Computed values

MgCp2 adsorbed on Si(100)-(2×1), with one F on each dimer atom (undissociated, 0.85 molecules/nm²) was studied in RPBE-D3//r2SCAN+rVV10 (remark: not checked against measurements), where its E_ads (negative for stable adsorption) equals -0.29 eV.